Computed values

r2SCAN gives Fe₂Pt₃Mn₂ in C2/m, no. 12 (remark: not the ground state) a calculated band gap of 0.0 eV.
r2SCAN gives BeSnGe2As4 in I-42m an energy of formation of 0.0 eV/atom.
WC gives Ru₃Pt in Imm2, no. 44 (shear strain of +4.5% between the [100] and [010] directions) a calculated band gap of 0.0 eV.
MACE-MPA-0 (machine-learned potential) gives La₃B₂C₂O₂ in C2/m, no. 12 a bulk modulus of 97 GPa.
SevenNet-0 (machine-learned potential) predicts that CaPdGa2Ge in I4mm has a bulk modulus of 64 GPa.
PBEsol gives La₂FeHgO₆ in R3, no. 146 (ordered R3 structure with 43% unlike-atom pairs) a calculated band gap of 0.0 eV.
PET-OMat-S (machine-learned potential) gives Hf3CoO in Cmcm a volume of 16 Å³/atom.
r2SCAN gives Nb₄CoPt₃Al₄ in Pm, no. 6 (uniaxial strain ε = -0.8% along [010]) a density of states within about 0.4 eV of the Fermi level of 0.554 states/eV per atom, an energy relative to the unstrained cell of 0.254 meV/atom and a uniaxial stress, positive in tension of -0.721 GPa.
PBEsol gives ordered Ba₀.₅Sr₀.₅PbS₂ in P2/m, no. 10 a lowest optical phonon at the zone centre (negative if imaginary) of 37.51 cm⁻¹.
PBEsol gives tetragonal magnesium orthotitanate an energy of formation of -2.9 eV/atom. Measurements on Mg2TiO4 (Fd-3m) find a formation enthalpy of -2164 kJ/mol, or -3.2046 eV/atom (298 K).
PET-OMat-S (machine-learned potential) gives MgSb₄Te₇ in P3̄m1, no. 164 (remark: doubtful: it includes the strain energy of another functional's geometry) an energy of formation of -0.2 eV/atom.
PBEsol gives UHg₂ in P6/mmm, no. 191 (remark: without LO-TO splitting) a top optical phonon of 119 cm-1.
PBEsol predicts that ordered Cd₀.₇₅Hg₀.₂₅S₀.₅Se₀.₅ in R3m, no. 160 has a bulk modulus of 56 GPa.
PET-OMat-S (machine-learned potential) gives Sr₂AgSn in P2₁/m, no. 11 a lowest optical phonon at the zone centre (negative if imaginary) of 48.37 cm⁻¹.
HSE03 predicts that VPdSi in Pnma, no. 62 has a density of states within about 0.4 eV of the Fermi level of 0.451 states/eV per atom, a spin polarisation near the Fermi level of -10.41 % and a largest spin moment on one atom of 2.034 μB.
HSE06 gives CaYCu₂Sn₂ in P3̄m1, no. 164 (remark: without LO-TO splitting) a top optical phonon of 193 cm-1.
PET-OMat-S (machine-learned potential) predicts that Ga₃AlBP₅ in R3m, no. 160 has a bulk modulus of 86 GPa.
PBEsol0 gives ordered PbZnSe₁.₅Te₀.₅ in P3m1, no. 156 a calculated smallest direct gap of 2.373 eV.
PBEsol predicts that CrMoAs₂ in Pmc2₁, no. 26 (at a pressure of 12 GPa) has a calculated band gap of 0.0 eV.
MACE-MPA-0 (machine-learned potential) gives HfTa₇ in P4/mmm, no. 123 an elastic constant C44 of 36.27 GPa, a Poisson's ratio (Hill average) of 0.426, a longitudinal speed of sound in a polycrystal of 3.625 km/s, a transverse speed of sound in a polycrystal of 1.304 km/s and an elastic Debye temperature of 166.0 K.
PBEsol gives Ag₂In₂SnSb in R3m, no. 160 a density of states within about 0.2 eV of the Fermi level of 0.376 states/eV per atom, a shear modulus (Hill average) of 10.96 GPa, a Young's modulus (Hill average) of 31.12 GPa, an elastic constant C11 of 78.07 GPa, an elastic constant C12 of 50.94 GPa and an elastic constant C13 of 61.60 GPa.
r2SCAN+D3(BJ) gives gamma-selenium(IV) oxide a hole mass (harmonic mean over directions) of 2.697 m_e.
v2-sregTM gives Cu₂Al₅ in I4/mmm, no. 139 (ε_biax = -2.25% in the (100) plane, all other strains zero) a density of states within about 0.2 eV of the Fermi level of 0.351 states/eV per atom.
HSE06 predicts that CuRhF₆ in P3̄1c, no. 163 has a calculated band gap of 1.0 eV.
rev-vdW-DF2 gives La2AsBr2 in P-3m1 a density of states within about 0.2 eV of the Fermi level of 0.376 states/eV per atom.
PET-OMat-S (machine-learned potential) predicts that Sc₂MnAuC in P4/mmm, no. 123 (remark: not the ground state) has an elastic constant C44 of 60.33 GPa, a Poisson's ratio (Hill average) of 0.248, a longitudinal speed of sound in a polycrystal of 5.297 km/s, a transverse speed of sound in a polycrystal of 3.065 km/s and an elastic Debye temperature of 405.9 K.
HSE06 gives K₃SbO₄ in P4̄3n, no. 218 a lattice constant a of 6.945 Å, a density of 3.005 g/cm³, a mean distance to the nearest neighbour of 2.192 Å, a shortest distance from K to its first shell of neighbours of 2.698 Å and a longest distance from K to its first shell of neighbours of 2.698 Å.
GW (G0W0 from HSE06) predicts that CsAuHgSe₂ in Cmme, no. 67 (constrained to the CsAuHgS₂ lattice) has a calculated band gap of 2.4 eV.
PET-OMAD-S (machine-learned potential) predicts that Al₃N₂As in I4̄m2, no. 119 (-1.5% equibiaxial strain in (001)) (remark: without LO-TO splitting) has a top optical phonon of 611 cm-1.
rMS-RPBEl gives Ag8Al3Ga3 in Pm (Pm order with 29% unlike pairs) a density of states within about 0.4 eV of the Fermi level of 0.282 states/eV per atom.
vdW-DF-cx predicts that MoCd₆ in Fm3̄m, no. 225 has a bulk modulus of 85 GPa.
r2SCAN+rVV10 gives TiWNiCu in Pm, no. 6 a density of states within about 0.2 eV of the Fermi level of 0.616 states/eV per atom.